Calculated properties

Q: What does r2SCAN give for K3VO4 (P63, No. 173)?
A: The net spin moment is 0.0 μB/atom.

Q: What does r2SCAN give for NiIn (Cmcm, No. 63)?
A: The net spin moment is 0.0 μB/atom.

Q: What does r2SCAN give for Li5Ho6CuO12 (P21/m, No. 11) (remark: 4f moments left out)?
A: The net spin moment is 0.0 μB/atom.

Q: What does r2SCAN give for SrCN2 (P63/mmc, No. 194)?
A: The net spin moment is 0.0 μB/atom.

Task: estimate the r2SCAN result for Sc3Al (P63/mmc).
Answer: net spin moment 0.4 μB/atom

Task: estimate the r2SCAN+rVV10 result for ordered Cd0.5Zn0.5S (Pmc21, No. 26).
Answer: net spin moment 0.0 μB/atom

Q: What does r2SCAN give for Ta2Cu2CS2 (P-3m1)?
A: The net spin moment is 0.0 μB/atom.

Q: What does r2SCAN+rVV10 give for Zr2CI2 (P-3m1, No. 164)?
A: The net spin moment is 0.0 μB/atom.

Q: What does r2SCAN give for Cu2ZnMo2O8 (R3, No. 146)?
A: The net spin moment is 0.0 μB/atom.

Task: estimate the r2SCAN result for Sc3Al5O12 (Ia-3d).
Answer: net spin moment 0.0 μB/atom

Task: estimate the r2SCAN result for CeTh3O8 (Pm-3m, No. 221).
Answer: net spin moment 0.0 μB/atom

Task: estimate the r2SCAN+rVV10 result for LaAlN2 (P3121, No. 152).
Answer: net spin moment 0.0 μB/atom